| Compound | Space group | Case | Method | Remark | Result |
|---|---|---|---|---|---|
| WF<sub>6</sub>···CH<sub>3</sub> pre-reaction complex for gas-phase abstraction leading to WF<sub>5</sub> + CH<sub>3</sub>F | - | doublet | PW6B95-D3(BJ)//ωB97X-D3(BJ) | not checked against measurements; strong spin-orbit coupling is left out | enthalpy change from the free reactants at 298 K -1.0 kJ mol⁻¹ |
| an extra Zn atom in amorphous ZrO2 | - | Fermi level at mid-gap | r2SCAN+rVV10 on r2SCAN geometries | not checked against measurements; a learned potential made the glass | most stable charge state 2 e |
| hafnium(IV) silicate (HfSiO<sub>4</sub>) | I4<sub>1</sub>/amd, No. 141 | point defect Bi<sub>Hf</sub>, in the growth that favours it most, with chemical potentials relative to the elements of -1.9 eV for Bi and -9.45 eV for Hf | r2SCAN with HSE06 band edges + a polaron self-interaction correction | not checked against measurements | formation energy E<sub>f</sub> of the defect with charge 0 for a Fermi level at the top of the valence band 2.14 eV |
| C in place of one Si atom 5.1 Å below the Si-terminated C49-TiSi2(021) surface | - | axes a < c < b | r2SCAN+rVV10 on rescaled rev-vdW-DF2 geometries | the same calculation in rev-vdW-DF2 missed its lab check on pure metals; the real surface would probably be partly covered by its own adatoms | substitution energy of C for Si (C referenced to gas-phase CH<sub>4</sub> minus 2 H<sub>2</sub>, Si to solid Si) 4.39 eV |
| (Sc_Al, O_N) defect pair at the 180° domain wall parallel to (21-30) in hexagonal wurtzite AlN | - | an IDB* with a kink every 2½ cells, whose step moves those kinks, charge +1, defect at (0.333, 0.667, 0) and (0.333, 0.667, 0.5) of the non-polar parent's cell, one defect per 82 Å² of wall | r2SCAN+rVV10 | not checked against measurements; uncorrected for its images' field, which can attract the wall | defect–wall interaction energy, with attraction counted as positive 0.146 eV; magnitude of ΔE between the domains on either side of the wall 0.297 eV |
| c-diindium trioxide | - | point defect Al<sub>In</sub>, on the 8a site with 6 O neighbours at a mean 2.18 Å | HSE06 hybrid DFT | the carriers may be the host's own; a charge may not be stable | most positive stable charge state 2 e |
| wurtzite Al<sub>0.67</sub>Sc<sub>0.33</sub>N containing 8.33 at.% boron relative to total cations | - | (0001) film at +2% biaxial strain, one quasi-random Al28Sc16B4N48 cell | GGA-PBEsol | not checked against measurements | ε<sub>⊥</sub>(0) relative to c at fixed strain 11.01; static dielectric constant parallel to c at constant strain, ε<sub>∥</sub>^S 19.94 |
| CsCl-type NiAl(110) under a thin melt-quenched SiO2 layer deposited with about 4 extra O atoms per nm² | - | layer of 43 atoms per nm², mean of 2 samples, 93 Å² surface cell | PBEsol + Boltzmann transport | the same calculation in r2SCAN missed its lab check on pure metals; a learned potential made the layer | degree of diffuse electron scattering, 1 - p (0 when purely specular) 0.777; ⟨Δρ·d⟩ per surface, average over current directions, thick film 10.70 μΩ cm nm; dρ/d(1/t) per surface in the thick-film limit, J ∥ [001] 8.13 μΩ cm nm; dρ/d(1/t) per surface in the thick-film limit, J ∥ [1-10] 13.28 μΩ cm nm |